Calculated properties

formula; space group; system; method; remark; EA [eV]
InGa₃Al₂P₆; C2; (1 0 0) slab, 11.7 Å thick layer; HSE06 hybrid DFT; -; 4.10
CaBi₂O₄; Fdd2; (0 1 0) slab, 8.9 Å thick layer; DFT-LDA; -; 3.18
Ga₅NAs₄; Imm2; (1 0 0) slab, 3.8 Å thick layer; HSE06 hybrid DFT; -; 3.38
YSiTe3; -; sheet; HSE06 hybrid DFT; -; 4.50
BaScCuSe₃; P2₁/m; (0 1 0) slab, 8.0 Å thick layer; DFT (PBEsol); -; 3.23
ordered In₀.₇₅Ga₀.₂₅Se; Pm; 2D slab, 2-layer; rev-vdW-DF2; doubtful; 4.98
ZnSi₂O₅; Cmcm; (0 0 1) slab, 4.9 Å thick layer; r2SCAN meta-GGA; -; 4.01
Hf₃ZrTiSe₁₀; -; 2D slab; HISS; -; 5.05